1. hydroxylated bixbyite Y2O3(111), with 3.1 bridging OH per nm², after adsorbing 1.0 HCl per nm², 1.94 nm² cell: r2SCAN+rVV10 (remark: a rebuilt layer, which a real surface needn't reach; from a provisional projection) ⟨ICOHP⟩ of Cl–Y bonds, added Cl bound to 3 Y -1.96 eV, mean chlorine–yttrium bond order (ICOBI) for added chlorine bound to 3 Y 0.28